First-principles data

* Mg₉In₂Sn (space group P4/mmm), substitutional Ag impurity at the Mg site (site 1 of 4), 1 out of 36: BEEF-vdW energy of substitution -0.03 eV
* NbPd₂(1 1 0) (space group I4/mmm), thickness t = 4.7 Å: HSEsol mean density of states in a window of roughly ±0.2 eV centred on E_F 0.647 states/eV per atom
* MgMnO₂ (space group C2/m), neutral interstitial Li, simulation box of 32 atoms: HSE06 (remark: doubtful: the moment doesn't fit the electron count, so bands are partly filled on this k-mesh) calculated maximum gap around the Fermi energy 2.740 eV, calculated HOMO-LUMO gap 0.000 eV, total spin magnetic moment of the cell 0.750 μB, maximum site-projected spin moment 4.551 μB
* V₇Pt(1 0 0) (space group I4/mmm), thickness t = 6.3 Å: r²SCAN+SOC (remark: doubtful: it includes the strain energy of another functional's geometry) γ_surf 2.89 J/m²
* TaMo (space group I4/mmm), Ti substituting for Ta (8-fold site), 1 in 16: r²SCAN+SOC (remark: doubtful: it includes the strain energy of another functional's geometry) energy of substitution 0.21 eV
* K3LaBr6 (space group R-3), (11-20) surface, 8.2 Å film: SOGGA ionization potential 6.05 eV
* Ag₉Zn₂Ga (space group P4/mmm): r2SCAN lattice parameter along the a axis 4.085 Å, unit-cell edge length c 11.95 Å
* LiGeBiTe3 (space group P3m1), neutral Li vacancy, 24-atom cell, from the pure elements: LDA (remark: doubtful: it includes the strain energy of another functional's geometry) formation energy E_f 2.04 eV
* CrPt₂Ni (space group I4̄m2), substitutional Fe impurity at the Ni site, 1 out of 8: r2SCAN mean density of states in a window of roughly ±0.4 eV centred on E_F 0.981 states/eV per atom, degree of spin polarisation around E_F -12.82 %, total spin magnetic moment of the cell 7.698 μB, maximum site-projected spin moment 3.343 μB
* NbPd₆Zn (space group P4/mmm): SOGGA mean density of states in a window of roughly ±0.4 eV centred on E_F 0.501 states/eV per atom
* La₃Ni₄Ga₂(0 1 0) (space group C2/m), thickness t = 8.4 Å: HSE06 calculated E_gap 0.00 eV
* GaAl₃As₂P₂ (space group Pm), neutral vacancy on the Ga sublattice, simulation box of 32 atoms: LAK total spin magnetic moment of the cell 3 μB, maximum site-projected spin moment 0.311 μB